Calculated properties

According to transition-state theory on ωB97M-V//r²SCAN+rVV10, the reaction SiCl4(g) + H* → SiCl3* + HCl(g) (exchange with a surface group; the two bonds swap partners) at a surface Si atom at a step's edge on H-covered Si(001)-2×1 with unrebonded SB steps (4.73 nm² cell) (remark: not checked against measurements) has a common logarithm of the barrier-crossing frequency per free site, in s⁻¹, from the gas at 1 Torr and 400 °C of -16.3, a common logarithm of the barrier-crossing frequency per free site, in s⁻¹, from the gas at 1 Torr and 600 °C of -12.0, a common logarithm of the barrier-crossing frequency per free site, in s⁻¹, from the gas at 1 Torr and 800 °C of -9.2, a common logarithm of the barrier-crossing frequency per free site, in s⁻¹, from the gas at 1 Torr and 1000 °C of -7.3, a log10 k (s⁻¹) for barrier crossing from the adsorbed state, 400 °C of -7.9 and a log10 k (s⁻¹) for barrier crossing from the adsorbed state, 600 °C of -3.2. At the transition-state theory on rev-vdW-DF2//r²SCAN+rVV10 level, the reaction BCl3 → BCl2* + Cl* (dissociative adsorption) on pristine α-quartz SiO2(0001) reconstructed to close the surface with siloxane bridges (1.44 nm² supercell) (remark: r2SCAN+rVV10 missed its lab check on barriers; may be largely strain) shows a common logarithm of the reaction rate in s⁻¹ per open site under 1 Torr of reactant gas at 100 °C of -41.5, a common logarithm of the reaction rate in s⁻¹ per open site under 1 Torr of reactant gas at 200 °C of -32.6, a common logarithm of the reaction rate in s⁻¹ per open site under 1 Torr of reactant gas at 300 °C of -26.7, a common logarithm of the reaction rate in s⁻¹ per open site under 1 Torr of reactant gas at 400 °C of -22.5, a log10 k for the surface reaction of the adsorbed reactant (k in s⁻¹, 100 °C) of -34.4 and a log10 k for the surface reaction of the adsorbed reactant (k in s⁻¹, 200 °C) of -24.7.